CrMo2ZrN4 [P3m1] by MACE-MPA-0 (machine-learned potential) (remark: without LO-TO splitting) → highest Γ-point phonon frequency 564 cm⁻¹
B2 TiCo [Pm-3m] by GGA-PBEsol → volume per atom 12.7 Å³ per atom
AlNa3F6 [I4/mmm], at 20 gigapascals by HSE → volumetric change -22.92 %
ordered W0.5Mo0.5S0.5Se1.5 [Pm], +1.6% axial strain in the [010] direction by PBE0@PBE → theoretical energy gap 1.98 eV